Computed values

Ta2AlC in P63/mmc, Ag migration by the interstitial mechanism by r²SCAN -> local magnetic moment on Ag in the most stable configuration 0 μB, defect-induced volume change upon relaxation, lowest-energy state 14.9 Å^3, shortest Ag-Al distance in the lowest-energy state 2.30 angstrom, shortest Ag-Ta distance in the lowest-energy state 2.85 angstrom
reaction AlH(CH$_{3}$)$_{2}$* → AlH(CH$_{3}$)* + CH$_{3}$* on Al/Ni-terminated NiAl(110) precovered with 2.4 (Cp) per nm², in-plane cell area 1.64 nm² by harmonic transition-state theory on rev-vdW-DF2 (remark: this method missed its lab check on clean surfaces' barriers; the search may have missed a lower arrangement of the layer) -> log10 of the reverse rate constant in s⁻¹ at 300 °C, per site at unit coverages 10.0
monolayer H-WTe2 on a polar monolayer of α-In2Se3-type Ga2S3, 1×1 on 1×1 cells, the polar layer strained to fit, the polar layer's dipole away from H-WTe2, which lies on its sixfold side by optB86b-vdW (remark: not checked against measurements; rough, as the gap is nearly or fully closed) -> valence band offset (H-WTe2's edge minus the polar layer's) 1.634 eV, valence band edge of H-WTe2 relative to the vacuum below the polar layer -3.690 eV, conduction band offset (H-WTe2's edge minus the polar layer's) 1.044 eV, conduction band edge of H-WTe2 relative to the vacuum below the polar layer -2.524 eV
Ge, Ag$_\text{Ge}$ defect, at the measured lattice, charge +1, atom: Ge with 1 Ag at 2.43 Å and 3 Ge at 2.44 Å, 2.4 Å from the defect by r2SCAN ΔSCF (remark: such values missed their lab check; the ground state's spin is unsure; one k-point can split like atoms by about 0.3 eV) -> Ge 2p core-level shift relative to the perfect crystal -0.61 eV, Ge 2p initial-state CLS vs. defect-free bulk -0.56 eV, final-state term of the Ge 2p CLS (referenced to the defect-free bulk) -0.05 eV